DFT results

crystal, symmetry, method, ε∞ (r2SCAN), experiment
CaGe4O9, P321, r2SCAN, 3.26, -
Li10Zn4O9, P42/nmc, r2SCAN, 3.24, -
triclinic Mg8Cd7SnTe4Se12, "P1, No. 1", r2SCAN, 5.69, -
BaZnOTe, P63mc, r2SCAN, 5.53, -
LaSI, Pbca, r2SCAN, 5.53, -
M-fergusonite erbium niobate, -, r2SCAN, 4.52, -
orthorhombic perovskite SZO, "Pnma, No. 62", r2SCAN, 4.25, -
monoclinic Ga2Se5, "C2/m, No. 12", r2SCAN, 9.46, -
rhombohedral ordered Sn0.5Ge0.5Se, "R3m, No. 160", r2SCAN, 28.50, -
monoclinic Ba2Zn3F10, "C2/m, No. 12", r2SCAN, 2.46, -
δ-gallium selenide, -, r2SCAN, 6.76, "GaSe (phase not stated): electronic permittivity = 7 (single crystal, optical dielectric constant)"
tetragonal ordered Zr0.75Ti0.25O2, "I-42m, No. 121", r2SCAN, 5.25, -
monoclinic AgBiO2, "P21/m, No. 11", r2SCAN, 5.85, -
Cd4ZnSe5, R3m, r2SCAN, 6.58, -
tetragonal Hf3GeO8, "I-42m, No. 121", r2SCAN, 4.53, -
CsZn4P3, P4/mmm, r2SCAN, 8.58, -